Crystal & Symmetry & Case & Method & Remark & Result \\
\hline
Heusler NbNi₂Ga & Fm3̄m, #225 & (110) slab, 4.2 Å film & r2SCAN & - & near-Fermi-level density of states (DOS, window half-width ≈ 0.2 eV) 0.695 states/eV per atom \\
ScRhCoSi₂ & I4̄m2, #119 & (100) slab, 7.7 Å film & r2SCAN & - & near-Fermi-level density of states (DOS, window half-width ≈ 0.2 eV) 0.591 states/eV per atom \\
CrCo5Al4 & P4/mmm & - & HSEsol & - & near-Fermi-level density of states (DOS, window half-width ≈ 0.2 eV) 0.209 states/eV per atom; spin polarisation of the electronic states near the Fermi level 28.07 %; largest local spin magnetic moment μ_spin 1.669 Bohr magnetons \\
Pt₄AuCu & P4/mmm, #123 & (110) slab, 3.9 Å film & vdW-DF3-opt2 & - & near-Fermi-level density of states (DOS, window half-width ≈ 0.2 eV) 1.722 states/eV per atom \\
Ru₂PtAl₃ & Cmmm, #65 & - & HSE06 & - & near-Fermi-level density of states (DOS, window half-width ≈ 0.2 eV) 0.159 states/eV per atom \\
Ti₃Nb₃Ge₂Si & P6̄2m, #189 & (101̄0) slab, 5.9 Å film & r2SCAN+SOC & - & near-Fermi-level density of states (DOS, window half-width ≈ 0.2 eV) 1.083 states/eV per atom \\
NiAuSn2 & Pmmn & (100) surface, 5.8 Å film & HSE06 & doubtful & near-Fermi-level density of states (DOS, window half-width ≈ 0.2 eV) 0.459 states/eV per atom \\
RuPt₅Pd₄ & P4/mmm, #123 & - & r2SCAN+SOC & - & near-Fermi-level density of states (DOS, window half-width ≈ 0.2 eV) 1.409 states/eV per atom \\
TiV₂WN₂ & Imm2, #44 & (010) slab, 6.3 Å film & v2-sregTM & - & near-Fermi-level density of states (DOS, window half-width ≈ 0.2 eV) 0.807 states/eV per atom \\
MgNi2Ga & - & (110) film, about 8 Å thick, with Al for the outermost Ga & LDA & doubtful & near-Fermi-level density of states (DOS, window half-width ≈ 0.2 eV) 0.461 states/eV per atom \\
ZrSeTe & P21/m & - & rVV10 & - & near-Fermi-level density of states (DOS, window half-width ≈ 0.2 eV) 0.179 states/eV per atom \\
CrAl & Imma, #74 & (110) slab, 3.7 Å film & TASK & - & near-Fermi-level density of states (DOS, window half-width ≈ 0.2 eV) 0.663 states/eV per atom \\
YRh4Ga2Al & R-3m & (10-10) surface, 3.7 Å film & HSE12s & - & near-Fermi-level density of states (DOS, window half-width ≈ 0.2 eV) 0.366 states/eV per atom \\
Ti₄AgZn & - & (110)-oriented slab, about 8 Å thick, with Au for the outermost Ag & r2SCAN & - & near-Fermi-level density of states (DOS, window half-width ≈ 0.2 eV) 0.736 states/eV per atom; spin polarisation of the electronic states near the Fermi level 27.54 %; largest local spin magnetic moment μ_spin 1.159 Bohr magnetons \\
Nb₈Au & I4/mmm, #139 & - & LDA & - & near-Fermi-level density of states (DOS, window half-width ≈ 0.2 eV) 0.893 states/eV per atom \\
CaPd₂Sn & P6₃/mmc, #194 & (101̄0) slab, 3.9 Å film & PBEsol & doubtful & near-Fermi-level density of states (DOS, window half-width ≈ 0.2 eV) 0.641 states/eV per atom \\
Nb₃MoRu₂ & P4/mmm, #123 & (110) slab, 4.5 Å film & PBEsol & doubtful & near-Fermi-level density of states (DOS, window half-width ≈ 0.2 eV) 0.963 states/eV per atom \\
Ca₂PdCuAl₄ & Amm2, #38 & (010) slab, 6.2 Å film & PBEsol & - & near-Fermi-level density of states (DOS, window half-width ≈ 0.2 eV) 0.717 states/eV per atom \\
HfZrBiSb & P3̄m1, #164 & (112̄0) slab, 4.1 Å film & HSE06 & - & near-Fermi-level density of states (DOS, window half-width ≈ 0.2 eV) 0.450 states/eV per atom \\
Au3InGaSb & - & (100) film, about 8 Å thick (on the ordered crystal's own axes), with Al for the outermost In & r2SCAN & - & near-Fermi-level density of states (DOS, window half-width ≈ 0.2 eV) 0.343 states/eV per atom \\
CoNiCuAl & F4̄3m, #216 & (110) slab, 4.0 Å film & r2SCAN & - & near-Fermi-level density of states (DOS, window half-width ≈ 0.2 eV) 0.592 states/eV per atom; spin polarisation of the electronic states near the Fermi level -15.11 %; largest local spin magnetic moment μ_spin 1.645 Bohr magnetons \\
Hf₅In₃ & P4/mmm, #123 & (110) slab, 4.3 Å film & BLYP & doubtful & near-Fermi-level density of states (DOS, window half-width ≈ 0.2 eV) 1.341 states/eV per atom \\
Ti₅Sb₃ & - & (101)-oriented slab, about 7 Å thick & OFR2 & - & near-Fermi-level density of states (DOS, window half-width ≈ 0.2 eV) 1.024 states/eV per atom \\
Ti₅Ru₄Al & P4/mmm, #123 & (110) slab, 4.3 Å film & r2SCAN & - & near-Fermi-level density of states (DOS, window half-width ≈ 0.2 eV) 0.726 states/eV per atom \\